Computed values

| crystal | space group | system | functional | remark | substitution energy E_sub [eV] |
|---|---|---|---|---|---|
| Ge2Sb4S3Te5 | Cm, No. 8 | point defect Se_S (site 1 of 3), 1 in every 9 substituted | PET-OMAD-S (machine-learned potential) | doubtful: it includes the strain energy of another functional's geometry | 0.0 |
| Sn2GeSi | I212121 | Bi substituting for Sn (next to 2 Ge and 2 Sn), 1 in 16 | SCAN+rVV10 | doubtful: it includes the strain energy of another functional's geometry | 0.6 |